crystal  system  method  remark  relative energy of the final state (zero: separated neutral site and HF gas molecule) [eV]
O vacancy close to the interface of a HfO₂/SiO₂ gate stack on Si₀.₇₅Ge₀.₂₅(001) biaxially strained to match Si  0.7 Å into the amorphous SiO2 from interface 1, the upper (001) face of Si0.75Ge0.25 against SiO2, total charge 0, reaction: Si-Si + HF → Si-F + H-Si  RPBE  one path at one site in one model; the products have a lower arrangement; not checked against measurements  -1.18